Crystal; System; Theory; Remark; ¹⁷O QCC (C_Q) [MHz]
amorphous-phase InGaZnO4; O atom (bonded to 2 In and 1 Zn at 1.94 to 2.17 Å), defect-free quenched configuration #1; LAK on r2SCAN geometries; "such values missed their lab check; a learned potential made the glass"; 4.28